DFT results

Compound & Symmetry & Method & Remark & Excess enthalpy over a mechanical mixture of Pm$\bar{3}$m YAl and Pm$\bar{3}$m ScAl [meV per atom] \\
\hline
YScAl$_{2}$ intermetallic & P4/mmm & rSCAN & doubtful: it includes the strain energy of another functional's geometry & 38.26 \\